Computed values

At the r2SCAN+U level, Ra2GdMoO6 in I4/mmm shows a ΔHf of -2.98 eV per atom.
At the DFT (r2SCAN) level, V4Ni15Cu in P4/mmm shows a ΔHf of -0.15 eV per atom.
At the r2SCAN+rVV10 level, intermetallic SrCa8Bi6 in R-3 shows a ΔHf of -1.04 eV per atom.
At the DFT (r2SCAN) level, Cs2RbIF6 in P-1 shows a ΔHf of -2.35 eV per atom.
According to r2SCAN+rVV10, C19H16N2O2S in P-1 has a ΔHf of -0.08 eV per atom.
According to DFT (r2SCAN), Eu2Ir2GeC in Immm has a ΔHf of -0.65 eV per atom.
At the DFT (r2SCAN) level, intermetallic LaAu4 in I4/mmm shows a ΔHf of -0.63 eV per atom.
At the r2SCAN+rVV10 level, C6H5BKN3 in P-1 shows a ΔHf of -0.09 eV per atom.
According to DFT (r2SCAN), intermetallic Sr3Ir4Al4 in I-43m has a ΔHf of -0.68 eV per atom.
At the DFT (r2SCAN) level, RbSc(CO3)2 in C2/c shows a ΔHf of -2.25 eV per atom.
At the r2SCAN+rVV10 level, the rubidium thallium telluride Rb3TlTe2 in Ibam shows a ΔHf of -0.96 eV per atom.
According to r2SCAN+rVV10, TlCmS2 in R-3m has a ΔHf of -1.61 eV per atom.
At the DFT (r2SCAN) level, intermetallic RaSr3Sn2 in Pmc21 shows a ΔHf of -0.73 eV per atom.
According to DFT (r2SCAN), LaNdS2F2 in P4mm has a ΔHf of -3.41 eV per atom.
According to DFT (r2SCAN), the praseodymium silicide Pr5Si4 in P41212 has a ΔHf of -0.75 eV per atom.
According to r2SCAN+U, the radium cerium rhenium oxide Ra2CeReO6 in Fm-3m has a ΔHf of -2.91 eV per atom.
At the DFT (r2SCAN) level, intermetallic Cs3AuSn4 in Pmmn shows a ΔHf of -0.43 eV per atom.
According to DFT (r2SCAN), Ti2Sb in I4/mmm has a ΔHf of -0.49 eV per atom.
According to r2SCAN+rVV10, Cs3SnGe2Br9 in P-3m1 has a ΔHf of -1.27 eV per atom.
According to r2SCAN+U, AcPuO4(OH)2 in P-1 has a ΔHf of -2.35 eV per atom.
According to DFT (r2SCAN), intermetallic Ba2Au3GaSn4 in P-4m2 has a ΔHf of -0.61 eV per atom.
At the DFT (r2SCAN) level, Sr2MnN3 in Cmce shows a ΔHf of -0.92 eV per atom.
At the r2SCAN+rVV10 level, the silver indium telluride AgIn2Te3 in Imm2 shows a ΔHf of -0.26 eV per atom.
According to r2SCAN+rVV10, intermetallic AmCdBi2 in I4/mmm has a ΔHf of -0.51 eV per atom.